Calculated properties

DFT-PBE gives Mn₃Ru₃AsP₂ (space group P-62m, No. 189) a net magnetic moment of 1.25 μB per atom.
DFT-PBEsol predicts that FeCrSiGe (space group P2₁, No. 4) (+1% (100) biaxial strain, out-of-plane dimension fixed) has a net magnetic moment of 0.36 μB per atom.
DFT (LDA) gives VCo2Ge (space group Fm-3m) (on the lattice of VCo2Si) a net magnetic moment of 0.52 μB per atom.
r2SCAN+rVV10 gives Ti₂Cl₃I₃ (space group Pm, No. 6) (under uniaxial strain of +2.25% in the [010] direction) a net magnetic moment of 0.01 μB per atom.
In the lab, MnB (Pnma) shows a saturation moment per atom of 0.96 μB (0 K). MS2 predicts that FeB-type manganese monoboride has a net magnetic moment of 0.95 μB per atom.
DFT-PBEsol gives WNb₂VO₈ (space group Pm, No. 6) (remark: doubtful) a net magnetic moment of 0.14 μB per atom.
DFT-PBEsol predicts that La₂CoCuSb₄ (space group P-4m2, No. 115) ((001) in-plane biaxial strain of -1.5%) (remark: doubtful) has a net magnetic moment of 0.13 μB per atom.
DFT-HSE06 gives TiTaO₄ (space group Cmmm, No. 65) a net magnetic moment of 0.17 μB per atom.
DFT (LDA) gives Sn₂VSiGe₄ (space group Pm, No. 6) (lattice fixed to that of Sn₂PbSiGe₄) a net magnetic moment of 0.12 μB per atom.
DFT-PBE gives manganese thiogallate (space group I-4, No. 82) a net magnetic moment of 0.71 μB per atom.
DFT-PBE gives VFe₂NiP₂ (space group Pmc2₁, No. 26) a net magnetic moment of 0.00 μB per atom.
PBE+rVV10L gives CrMoCN (space group P3m1, No. 156) ((0001) in-plane biaxial strain of +2%) a net magnetic moment of 0.19 μB per atom.
DFT-PBE predicts that Mn₃Co₃Pt₂ (space group P4mm, No. 99) (remark: not the ground state) has a net magnetic moment of 2.08 μB per atom.
PBE+U gives SrMn₂O₅ (space group C2, No. 5) a net magnetic moment of 0.76 μB per atom.
AM05 gives CoNiCu (space group I4mm, No. 107) a net magnetic moment of 0.72 μB per atom.
DFT-r2SCAN gives V₃MoO₆ (space group R3, No. 146) ((0001) in-plane biaxial strain of +2.4%) (remark: doubtful: the cells may be in different spin or electronic states, so their differences needn't come from the stated change) a net magnetic moment of 0.60 μB per atom.
r2SCAN+rVV10 predicts that Li₂DyIn (space group Fm-3m, No. 225) has a net magnetic moment of 1.19 μB per atom.
DFT-PBE gives WCoAs (space group P4/nmm, No. 129) (lattice fixed to that of MnCoAs) a net magnetic moment of 0.08 μB per atom.
DFT-r2SCAN predicts that Rb₆TiCrO₇ (space group Pc, No. 7) has a net magnetic moment of 0.13 μB per atom.
DFT-PBEsol gives KLaRu₂O₆ (space group Imm2, No. 44) a net magnetic moment of 0.32 μB per atom.
DFT-PBE gives Li₄RuIrO₆ (space group C2, No. 5) ((010) in-plane biaxial strain of +0.8%) a net magnetic moment of 0.25 μB per atom.
DFT (LDA) predicts that MoCo2Al (space group Fm-3m) has a net magnetic moment of 0.42 μB per atom.
DFT-PBE predicts that VSeO₄ (space group P2₁/c, No. 14) (alternating spin-up and spin-down (010) planes) has a net magnetic moment of 0.00 μB per atom.
DFT-PBEsol predicts that Li3Co2NiO6 (space group C2/m) (-1.6% biaxial strain in the (001) plane) has a net magnetic moment of 0.08 μB per atom.